{"compound": "VNbO2F3", "space_group": "P-1", "method": "PBE+U", "magnetic moment [μ_B/atom]": 0.00}
{"compound": "Pb2TiTaO6", "space_group": "P4/mmm", "method": "DFT (PBE)", "remark": "doubtful", "magnetic moment [μ_B/atom]": 0.06}
{"compound": "VSe2", "space_group": "P-3m1, #164", "system": "applied [11-20]–[1-100] shear of +6.75%", "method": "r2SCAN meta-GGA", "magnetic moment [μ_B/atom]": 0.00}
{"compound": "In2NiF4", "space_group": "I4/mmm", "method": "r2SCAN+rVV10", "remark": "not the ground state", "magnetic moment [μ_B/atom]": 0.29}
{"compound": "CrTaC2", "space_group": "R-3m, #166", "system": "in the TaWC2 lattice", "method": "DFT (PBE)", "magnetic moment [μ_B/atom]": 0.49}
{"compound": "NiFe5", "space_group": "Cmmm, #65", "system": "at 7.5 GPa", "method": "DFT (PBEsol)", "magnetic moment [μ_B/atom]": 2.07}
{"compound": "VHfBa2O6", "space_group": "P4/mmm, #123", "system": "in the Ba2TiVO6 lattice", "method": "rSCAN", "magnetic moment [μ_B/atom]": 0.10}
{"compound": "Sn3Ir2Fe", "space_group": "Cmmm, #65", "system": "in the FeCo2Sn3 lattice", "method": "AM05", "magnetic moment [μ_B/atom]": 0.23}
{"compound": "MnPt4", "space_group": "I4/mmm", "method": "DFT (PBE)", "magnetic moment [μ_B/atom]": 0.77}
{"compound": "GdB5C", "space_group": "P4mm, #99", "method": "SCAN", "magnetic moment [μ_B/atom]": 0.99}
{"compound": "V4CuLi3O12", "space_group": "C2, #5", "method": "PBE+U", "magnetic moment [μ_B/atom]": 0.00}
{"compound": "Co3Rb2S4", "space_group": "Fmmm, #69", "method": "DFT (PBEsol)", "magnetic moment [μ_B/atom]": 0.33}